Simulation summary

When a neutral Se vacancy (3-fold site) in a sheet of YHSe2 (32-atom cell, from the pure elements) is calculated with DFT (PBEsol), the E<sub>form</sub> is 1.28 eV. We ran DFT-LDA on a neutral Se-on-W antisite in TaWSe4 (P-6m2) (24-atom cell, from the pure elements) (remark: doubtful: it includes the strain energy of another functional's geometry) and found that its E<sub>form</sub> is 3.90 eV. We ran HSE06 hybrid DFT on a neutral Sn vacancy (site 3 of 5) in SiSn (Imm2) (30-atom cell, Sn-rich) (remark: doubtful: it includes the strain energy of another functional's geometry) and found that its E<sub>form</sub> is 2.69 eV. We ran DFT (PBEsol) on a neutral S vacancy (next to 1 Cd, 2 Hg and 1 Zn) in CdHgZn2S4 (Pm) (32-atom cell, from the pure elements) and found that its E<sub>form</sub> is 1.12 eV. When neutral H at an interstitial site in Ti<sub>3</sub>InN<sub>2</sub> (P6<sub>3</sub>/mmc) (48-atom cell, chemical potentials of the pure elements) is calculated with vdW-DF2 (remark: doubtful: it includes the strain energy of another functional's geometry), the E<sub>form</sub> is 0.79 eV. When a neutral Fe vacancy in FePd<sub>2</sub>Au (P4/mmm) (32-atom cell, chemical potentials of the pure elements) is calculated with DFT (PBEsol), the E<sub>form</sub> is 1.45 eV. When neutral O at an interstitial site in InGa<sub>2</sub>Al<sub>2</sub>N<sub>5</sub> (Imm2) (30-atom cell, chemical potentials of the pure elements) is calculated with SevenNet-0 (machine-learned potential), the E<sub>form</sub> is 1.25 eV. We ran PET-MAD-S 1.6 (machine-learned potential) on a neutral Sc vacancy (next to 2 S and 4 Se) in Sc<sub>5</sub>Se<sub>4</sub>S (I4/m) (30-atom cell, chemical potentials of the pure elements) and found that its E<sub>form</sub> is 0.76 eV. When a neutral Cu vacancy (14-fold site) in Mg5RhCu4 (P4/mmm) (40-atom cell, from the pure elements) is calculated with HSE06 hybrid DFT (remark: doubtful: it includes the strain energy of another functional's geometry), the E<sub>form</sub> is 0.55 eV. When a neutral Te vacancy (next to 3 Pb and 3 Sn) in Pb<sub>3</sub>CdSn<sub>2</sub>Te<sub>6</sub> (Pm) (24-atom cell, chemical potentials of the pure elements) is calculated with DFT (PBEsol), the E<sub>form</sub> is 1.88 eV. When a neutral C antisite on the Si site in V<sub>10</sub>Si<sub>6</sub>C (P-31m) (34-atom cell, chemical potentials of the pure elements) is calculated with HSE06 hybrid DFT (remark: doubtful: it includes the strain energy of another functional's geometry), the E<sub>form</sub> is 2.28 eV. When a neutral Li vacancy in LiBH<sub>4</sub> phase III (48-atom cell, chemical potentials of the pure elements) is calculated with r2SCAN meta-GGA (remark: doubtful: it includes the strain energy of another functional's geometry), the E<sub>form</sub> is 5.01 eV. We ran r2SCAN+rVV10 on a neutral C vacancy (next to 3 Ta and 3 Ti) in VTiTaC<sub>3</sub> (P3m1) (24-atom cell, chemical potentials of the pure elements) and found that its E<sub>form</sub> is 1.22 eV. When a neutral Sc interstitial in Sc3InO2 (Pmmn) (24-atom cell, from the pure elements) is calculated with MS-PBEl (remark: doubtful: it includes the strain energy of another functional's geometry), the E<sub>form</sub> is 3.98 eV. We ran PET-MAD-S 1.6+D3(BJ) (machine-learned potential) on a neutral Ge antisite on the Cd site in Cd<sub>2</sub>GeSe<sub>4</sub> (I-42m) (35-atom cell, chemical potentials of the pure elements) and found that its E<sub>form</sub> is 1.99 eV. When a neutral S vacancy (next to 3 Hf) in HfSnS2Te2 (P3m1) (24-atom cell, from the pure elements) is calculated with MACE-MPA-0 (machine-learned potential) (remark: doubtful: it includes the strain energy of another functional's geometry), the E<sub>form</sub> is 3.71 eV. We ran r2SCAN meta-GGA on a neutral Hg antisite on the Ba site in RbBaHgBi (F-43m) (32-atom cell, chemical potentials of the pure elements) and found that its E<sub>form</sub> is 2.73 eV. We ran HSE06 hybrid DFT on a neutral Al vacancy in CaGaAlS<sub>4</sub> (Cmcm) (56-atom cell, chemical potentials of the pure elements) (remark: doubtful: it includes the strain energy of another functional's geometry) and found that its E<sub>form</sub> is 7.01 eV. When neutral Mg at an interstitial site in Ti<sub>6</sub>Rh<sub>7</sub>Al<sub>16</sub> (Fm-3m) (29-atom cell, chemical potentials of the pure elements) is calculated with PET-OMat-S (machine-learned potential), the E<sub>form</sub> is -0.02 eV. We ran r2SCAN+rVV10 on a neutral Ga antisite on the Se site (site 1 of 3) in InGa<sub>3</sub>Se<sub>3</sub>S (R3m) (32-atom cell, chemical potentials of the pure elements) and found that its E<sub>form</sub> is 3.18 eV. When a neutral O vacancy in BaCuO2 (P3121) (36-atom cell, from the pure elements) is calculated with r2SCAN meta-GGA, the E<sub>form</sub> is 2.07 eV. When a neutral Au vacancy (site 3 of 3) in La<sub>2</sub>Au<sub>4</sub>InGa<sub>3</sub> (P-4m2) (30-atom cell, chemical potentials of the pure elements) is calculated with PET-MAD-S 1.6 (machine-learned potential), the E<sub>form</sub> is 1.17 eV. We ran DFT-LDA on neutral H at an interstitial site in MoNi<sub>8</sub> (I4/mmm) (27-site supercell, μ_Mo at the Mo-rich limit) (remark: doubtful: it includes the strain energy of another functional's geometry) and found that its E<sub>form</sub> is -0.50 eV. We ran r2SCAN+D3(BJ)-ATM on a neutral Pt interstitial in Pt5PdSe12 (C2/m) (36-atom cell, from the pure elements) and found that its E<sub>form</sub> is 1.65 eV.